DFT results

Formula, System, Theory, Remark, Excess normal force per unit width per face along the 7.11 Å cell edge (positive in tension) [N/m], Excess stress per surface transverse to the 7.11 Å cell edge (positive values tensile) [N/m], "abs. excess shear stress (per face, along the 7.11 Å cell axis) [N/m]"
a free-standing (111) film of 5 cation layers cut from polar orthorhombic (Pca21) HfO2, "polar axis c, bare", r2SCAN+rVV10, not checked against measurements; includes the effect of the field from its faces' net charge, 3.13, 3.07, 0.13